Simulation summary

| formula | case | theory | remark | result |
|---|---|---|---|---|
| conversion of adsorbed CH3CH2OH to adsorbed CH2CH2OH plus adsorbed hydrogen on Ru(0001) covered beforehand by 1.3 COD per nm² | 1.59 nm² cell, cod: 1,5-cyclooctadiene | harmonic transition-state theory on rev-vdW-DF2 | this method missed its lab check on clean surfaces' barriers | log10 of the rate constant of the forward reaction in s⁻¹ at 200 °C 6.5; log10 of the rate constant of the forward reaction in s⁻¹ at 300 °C 7.4; log10 of the rate constant of the forward reaction in s⁻¹ at 400 °C 8.1; log₁₀(k_−1/s⁻¹), reverse step, per site with θ = 1 for each reacting adsorbate, T = 300 °C 6.1 |
| surface step Pt(CO)* → Pt* + CO* on the Si-terminated (011) facet of PtSi (axis convention b < a < c) at 15.8 Si/nm² precoverage | surface cell area 1.58 nm² | harmonic transition-state theory on RPBE//rev-vdW-DF2 | the surface itself rearranges; the search may have missed a lower arrangement of the layer | log10 of the rate constant of the forward reaction in s⁻¹ at 200 °C -2.2; log10 of the rate constant of the forward reaction in s⁻¹ at 300 °C 0.6; log10 of the rate constant of the forward reaction in s⁻¹ at 400 °C 2.6; log₁₀(k_−1/s⁻¹), reverse step, per site with θ = 1 for each reacting adsorbate, T = 300 °C 10.5 |
| C2(ads) → 2 C(ads) on Rh(100) | - | harmonic transition-state theory on RPBE//rev-vdW-DF2 | - | log10 of the rate constant of the forward reaction in s⁻¹ at 200 °C 3.7; log10 of the rate constant of the forward reaction in s⁻¹ at 300 °C 5.2; log10 of the rate constant of the forward reaction in s⁻¹ at 400 °C 6.3; log₁₀(k_−1/s⁻¹), reverse step, per site with θ = 1 for each reacting adsorbate, T = 300 °C -9.9 |
| the reaction Ru(acac)2* → Ru(acac)* + acac* on Al-terminated RuAl(100) precovered with 7.4 Al per nm² | 1.61 nm² cell, acac: acetylacetonate | harmonic transition-state theory on RPBE//rev-vdW-DF2 | - | log10 of the rate constant of the forward reaction in s⁻¹ at 200 °C 12.4; log10 of the rate constant of the forward reaction in s⁻¹ at 300 °C 12.7; log10 of the rate constant of the forward reaction in s⁻¹ at 400 °C 12.9 |
| the reaction Ir(C2H4)2(Cp)* + O* → Ir(cyclo[CCHCHCHCH])(C2H4)2* + OH* on Ir(111) precovered with 7.4 O per nm² | 1.61 nm² cell | harmonic transition-state theory on r²SCAN+rVV10//rev-vdW-DF2 | the same calculation in rev-vdW-DF2 missed its lab check on clean surfaces' barriers; may be too fast, as any rise to the separated fragments isn't counted | log10 k_fwd (s⁻¹ per site, unit coverages) at 200 °C 4.7; log10 k_fwd (s⁻¹ per site, unit coverages) at 300 °C 6.3; log10 k_fwd (s⁻¹ per site, unit coverages) at 400 °C 7.4 |
| reaction ZrCp2Cl2* + H* → ZrCpCl2* + CpH* on Al-terminated D023-ZrAl3(110) | - | harmonic transition-state theory on optB88-vdW//rev-vdW-DF2 | the same calculation in rev-vdW-DF2 missed its lab check on barriers; a lower path, on which other bonds change too, may exist; only an estimate, as no saddle converged | log10 k_fwd (s⁻¹ per site, unit coverages) at 200 °C -3.3; log10 k_fwd (s⁻¹ per site, unit coverages) at 300 °C -0.5; log10 k_fwd (s⁻¹ per site, unit coverages) at 400 °C 1.5; log₁₀(k_−1/s⁻¹), reverse step, per site with θ = 1 for each reacting adsorbate, T = 300 °C -1.8 |
| the reaction CH3CHNCH3* → CH3CNCH3* + H* on Ni/Si-terminated NiSi(010) (axes b < a < c) | - | harmonic transition-state theory on rev-vdW-DF2 | this method missed its lab check on barriers | log10 of the rate constant of the forward reaction in s⁻¹ at 200 °C 7.2; log10 of the rate constant of the forward reaction in s⁻¹ at 300 °C 8.3; log10 of the rate constant of the forward reaction in s⁻¹ at 400 °C 9.2; log₁₀(k_−1/s⁻¹), reverse step, per site with θ = 1 for each reacting adsorbate, T = 300 °C 6.7; log₁₀ of the surface reaction probability per collision from the gas phase at 300 °C 0.0 |
| reaction Al(N(CH3)2)* + H* → Al* + HN(CH3)2* on Al/Cu-terminated θ-CuAl2(101) | - | harmonic transition-state theory on optB88-vdW//rev-vdW-DF2 | the same calculation in rev-vdW-DF2 missed its lab check on barriers; the saddle is only one stage's, and another may be higher; DFT didn't follow the whole path | log10 k_fwd (s⁻¹ per site, unit coverages) at 200 °C -0.3; log10 k_fwd (s⁻¹ per site, unit coverages) at 300 °C 2.3; log10 k_fwd (s⁻¹ per site, unit coverages) at 400 °C 4.1; log₁₀(k_−1/s⁻¹), reverse step, per site with θ = 1 for each reacting adsorbate, T = 300 °C 4.7 |
| reaction Al(CH3CH(CH2)CH3)3* → Al(CH3CH(CH2)CH3)2* + CH3CH(CH2)CH3* on Al/Ni-terminated NiAl(110) precovered with 1.8 dmap per nm² | 1.64 nm² cell, dmap: 1-dimethylamino-2-propoxide | harmonic transition-state theory on rev-vdW-DF2 | this method missed its lab check on clean surfaces' barriers; the layer rearranges into a higher form than its reference, and a lower one may exist; the search may have missed a lower arrangement of the layer; may be too fast, as any rise to the separated fragments isn't counted | log10 of the rate constant of the forward reaction in s⁻¹ at 200 °C 3.7; log10 of the rate constant of the forward reaction in s⁻¹ at 300 °C 4.8; log10 of the rate constant of the forward reaction in s⁻¹ at 400 °C 5.6 |
| the reaction SiHI* → SiH* + I* on Si-terminated Mo5Si3(110) | - | harmonic transition-state theory on RPBE//rev-vdW-DF2 | - | log10 of the rate constant of the forward reaction in s⁻¹ at 200 °C 8.5; log10 of the rate constant of the forward reaction in s⁻¹ at 300 °C 9.1; log10 of the rate constant of the forward reaction in s⁻¹ at 400 °C 9.6; log₁₀(k_−1/s⁻¹), reverse step, per site with θ = 1 for each reacting adsorbate, T = 300 °C 5.1 |
| dissociation of Mo(C6H6)(CO)3* into Mo(C6H6)(CO)2* and CO* on the Mo(110) surface precovered with CO at 9.1 nm⁻² | surface cell area 1.75 nm² | harmonic transition-state theory on r²SCAN+rVV10//rev-vdW-DF2 | the same calculation in rev-vdW-DF2 missed its lab check on clean surfaces' barriers; the barrier may be too high, as the path starts above the reactants' lowest state; may be too fast, as any rise to the separated fragments isn't counted | log10 of the rate constant of the forward reaction in s⁻¹ at 200 °C -5.6; log10 of the rate constant of the forward reaction in s⁻¹ at 300 °C -2.2; log10 of the rate constant of the forward reaction in s⁻¹ at 400 °C 0.2 |
| surface reaction SiClCH3* → CH3* + SiCl* on tetragonal MoSi2(110) (Mo/Si termination) | - | harmonic transition-state theory on RPBE//rev-vdW-DF2 | - | log10 of the rate constant of the forward reaction in s⁻¹ at 200 °C 2.2; log10 of the rate constant of the forward reaction in s⁻¹ at 300 °C 4.0; log10 of the rate constant of the forward reaction in s⁻¹ at 400 °C 5.3; log₁₀(k_−1/s⁻¹), reverse step, per site with θ = 1 for each reacting adsorbate, T = 300 °C 8.9 |
| reaction Hf(CH3)2Cp2* → Hf(CH2)(CH3)Cp2* + H* on Hf/N-terminated HfN(100) | - | harmonic transition-state theory on r²SCAN+rVV10//rev-vdW-DF2 | the same calculation in rev-vdW-DF2 missed its lab check on barriers; an adsorbed state has a lower form, perhaps behind a barrier; the barrier may be too low, as DFT didn't follow the whole path | log10 of the rate constant of the forward reaction in s⁻¹ at 200 °C 1.9; log10 of the rate constant of the forward reaction in s⁻¹ at 300 °C 3.6; log10 of the rate constant of the forward reaction in s⁻¹ at 400 °C 4.9 |
| reaction Ir(Me-amd)(CO)* → Ir(Me-amd)* + CO* on Si-terminated IrSi(011) (axes b < a < c) precovered with 15.3 Si per nm² | 1.57 nm² cell, Me-amd: N,N'-dimethylacetamidinate | harmonic transition-state theory on optB88-vdW//rev-vdW-DF2 | the same calculation in rev-vdW-DF2 missed its lab check on clean surfaces' barriers; the surface itself rearranges; the layer is metastable | log10 of the rate constant of the forward reaction in s⁻¹ at 200 °C 4.6; log10 of the rate constant of the forward reaction in s⁻¹ at 300 °C 6.2; log10 of the rate constant of the forward reaction in s⁻¹ at 400 °C 7.4 |
| the reaction WF6* → WF5* + F* on Si-terminated tetragonal WSi2(112) precovered with 6.4 Cl per nm² | 1.24 nm² cell | harmonic transition-state theory on rev-vdW-DF2 | this method missed its lab check on clean surfaces' barriers; the surface itself rearranges; the layer has a lower arrangement that the search missed; may include a further rebuilding of the surface; may be too fast, as any rise to the separated fragments isn't counted | log10 of the rate constant of the forward reaction in s⁻¹ at 200 °C 5.9; log10 of the rate constant of the forward reaction in s⁻¹ at 300 °C 7.0; log10 of the rate constant of the forward reaction in s⁻¹ at 400 °C 7.8 |
| the reaction CH3CH(CH)N* → CH3C(CH)N* + H* on Co/Si-terminated CoSi2(110) | - | harmonic transition-state theory on optB88-vdW//rev-vdW-DF2 | the same calculation in rev-vdW-DF2 missed its lab check on barriers | log10 of the rate constant of the forward reaction in s⁻¹ at 200 °C 6.5; log10 of the rate constant of the forward reaction in s⁻¹ at 300 °C 7.7; log10 of the rate constant of the forward reaction in s⁻¹ at 400 °C 8.6; log₁₀(k_−1/s⁻¹), reverse step, per site with θ = 1 for each reacting adsorbate, T = 300 °C 6.7 |